{"formula": "TaW2Mo2(0001)", "sg": "R-3m, #166", "case": "13.7 Å slab", "xc": "HISS", "calculated energy band gap [eV]": 0.00}
{"formula": "rutile VO2", "sg": "P42/mnm", "case": "Co substituting for V, 12.5% Co", "xc": "DFT-PBEsol", "near-Fermi-level density of states (DOS, window half-width ≈ 0.4 eV) [states/eV per atom]": 0.530, "spin polarisation in the vicinity of the Fermi level [%]": 53.30, "total spin moment per cell [μB]": 4.931, "largest single-site spin moment (m_max) [μB]": 0.745}
{"formula": "Fe14AlSi", "sg": "P4/mmm, #123", "case": "Ni replacing Fe (Ni_Fe) (site 3 of 5), substitution level 1/28", "xc": "DFT-PBEsol", "near-Fermi-level density of states (DOS, window half-width ≈ 0.4 eV) [states/eV per atom]": 1.044, "spin polarisation in the vicinity of the Fermi level [%]": 2.96, "total spin moment per cell [μB]": 54.35, "largest single-site spin moment (m_max) [μB]": 2.362}
{"formula": "ordered Sn0.25Ge0.75Se0.75Te0.25(010)", "sg": "Cm, #8", "case": "10.1 Å slab", "xc": "rSCAN", "calculated energy band gap [eV]": 0.94}
{"formula": "B20 PtAl", "sg": "P213, #198", "case": "Ir replacing Pt (Ir_Pt), substitution level 1/16", "xc": "DFT-PBEsol", "near-Fermi-level density of states (DOS, window half-width ≈ 0.4 eV) [states/eV per atom]": 0.289}
{"formula": "Ca2MnBr6", "sg": "C2/m, #12", "xc": "r2SCAN+rVV10", "E_f [eV/atom]": -2.14}
{"formula": "AgCu4(001)", "sg": "P4/nmm, #129", "case": "17.1 Å slab", "xc": "DFT (r2SCAN)", "remark": "doubtful: this method may have relaxed the cell to another structure than the given one", "near-Fermi-level density of states (DOS, window half-width ≈ 0.2 eV) [states/eV per atom]": 0.283}
{"formula": "ordered Hg0.375Zn0.625S0.75Se0.25", "sg": "P3m1, #156", "case": "neutral Hg vacancy defect (Vac_Hg) (site 1 of 3), calculated in a cell of 48 atoms", "xc": "r2SCAN+rVV10", "calculated gap between the highest occupied and lowest unoccupied levels [eV]": 0.000}
{"formula": "Au5Ag6Cu", "sg": "Immm", "case": "(001) surface, 6.0 Å film", "xc": "rev-vdW-DF2", "remark": "doubtful: it includes the strain energy of another functional's geometry", "surface energy γ [J m⁻²]": 1.18}
{"formula": "CrBO4", "sg": "I-4", "case": "neutral Cr vacancy, 30-atom cell", "xc": "N12", "total spin moment per cell [μB]": 3, "largest single-site spin moment (m_max) [μB]": 0.741}
{"formula": "MgZn5S5Se", "sg": "P3m1, #156", "case": "Bi replacing Se (Bi_Se), substitution level 1/4", "xc": "hybrid DFT (HSE06)", "remark": "doubtful", "calculated width of the largest electronic gap close to EF [eV]": 0.941}
{"formula": "MoPt2-type WPt2(010)", "case": "3.9 Å slab", "xc": "DFT-PBEsol", "surface energy γ [J m⁻²]": 3.00}
{"formula": "TiAgF6", "sg": "P-1, #2", "case": "neutral Ag vacancy defect (Vac_Ag), calculated in a cell of 32 atoms", "xc": "hybrid DFT (HSE06)", "calculated width of the largest electronic gap close to EF [eV]": 2.920, "total spin moment per cell [μB]": 1, "largest single-site spin moment (m_max) [μB]": 0.368}
{"formula": "Na2MnSnBr6", "sg": "R3, #146", "case": "neutral antisite Br on the Sn sublattice (Br_Sn), calculated in a cell of 40 atoms", "xc": "DFT (r2SCAN)", "remark": "doubtful", "mean outward relaxation of the nearest neighbours around the defect [Å]": 0.241, "largest displacement of a host atom [Å]": 0.388}
{"formula": "CoCN2", "sg": "P63/mmc, #194", "case": "neutral C vacancy defect (Vac_C), pure-element reservoirs, 32-atom supercell", "xc": "SevenNet-l3i5 (machine-learned potential)", "formation energy E_f [eV]": 0.93}
{"formula": "Pd5In", "sg": "R32, #155", "xc": "DFT (r2SCAN)", "a-axis lattice constant [Å]": 4.836, "lattice parameter c [Å]": 13.89}
{"formula": "wurtz-stannite MgCu2SiS4", "case": "Ga replacing Cu (Ga_Cu), Ga doping level: 25%", "xc": "hybrid DFT (HSE06)", "a-axis lattice constant [Å]": 7.464, "lattice constant b [Å]": 6.845, "lattice parameter c [Å]": 6.262, "avg. dopant–NN distance (4 neighbors) [Å]": 2.739, "change in cell volume per atom [%]": 5.069}
{"formula": "Au2Sb(11-20)", "sg": "P63/mmc, #194", "case": "8.3 Å slab", "xc": "DFT-PBEsol", "work function Φ [eV]": 4.72}
{"formula": "Cu3Sn(11-20)", "sg": "P63/mmc, #194", "case": "8.2 Å slab", "xc": "DFT (LDA)", "work function Φ [eV]": 4.53}
{"formula": "Sc4SbP2S", "sg": "Cmmm", "xc": "PET-MAD-S 1.6 (machine-learned potential)", "atomic volume [Å³ per atom]": 20.1}
{"formula": "In3Se4", "sg": "C2/m", "xc": "PET-OMat-S (machine-learned potential)", "softest optical mode frequency at q = 0 (negative if unstable) [cm⁻¹]": 46.40}
{"formula": "ZrSn3Te4S4", "sg": "P2/m, #10", "xc": "rev-vdW-DF2", "near-Fermi-level density of states (DOS, window half-width ≈ 0.4 eV) [states/eV per atom]": 0.311, "mixing enthalpy with respect to P2/m ZrSn3S8 and P2/m ZrSn3Te8 [meV atom⁻¹]": 15.14}
{"formula": "CaLa2CSn", "sg": "P2/m, #10", "case": "Ga replacing Sn (Ga_Sn), substitution level 1/6", "xc": "hybrid DFT (HSE06)", "near-Fermi-level density of states (DOS, window half-width ≈ 0.4 eV) [states/eV per atom]": 0.360}
{"formula": "Pt6PdSn", "sg": "P4/mmm, #123", "case": "neutral antisite Sn on the Pd sublattice (Sn_Pd), calculated in a cell of 32 atoms", "xc": "DFT (r2SCAN)", "mean outward relaxation of the nearest neighbours around the defect [Å]": 0.010, "largest displacement of a host atom [Å]": 0.028}
{"formula": "TaNi", "sg": "P4/nmm, #129", "xc": "WC", "remark": "doubtful: it includes the strain energy of another functional's geometry", "E_f [eV/atom]": -0.26}
{"formula": "half-Heusler TiFeTe", "case": "Cl replacing Te (Cl_Te), substitution level 1/16", "xc": "DFT (r2SCAN)", "a-axis lattice constant [Å]": 5.834, "avg. dopant–NN distance (4 neighbors) [Å]": 2.481, "change in cell volume per atom [%]": -0.504}
{"formula": "CsSrBi", "sg": "P4/nmm, #129", "xc": "SCAN+rVV10", "remark": "doubtful: it includes the strain energy of another functional's geometry", "E_f [eV/atom]": -0.83}
{"formula": "Cs2CaMgBi2", "sg": "P-4m2, #115", "xc": "DFT (r2SCAN)", "atomic volume [Å³ per atom]": 42.0}
{"formula": "La8P4SeS2", "sg": "C2/m, #12", "xc": "DFT (r2SCAN)", "atomic volume [Å³ per atom]": 28.8}
{"formula": "Mn2InTaO6", "sg": "R3, #146", "case": "S replacing O (S_O) (site 1 of 2), substitution level 1/24", "xc": "evGW@r2SCAN", "calculated width of the largest electronic gap close to EF [eV]": 3.499, "calculated gap between the highest occupied and lowest unoccupied levels [eV]": 3.499}
{"formula": "AuIn8", "sg": "I4/mmm", "case": "(100) surface, 4.9 Å film", "xc": "DFT (r2SCAN)", "remark": "doubtful: the cells may differ in a second way, such as a distortion that only some of them made, so their differences needn't come from the stated change", "surface energy γ [J m⁻²]": 0.46}
{"formula": "Te2P2S", "sg": "C2/m, #12", "xc": "rVV10", "atomic volume [Å³ per atom]": 24.4}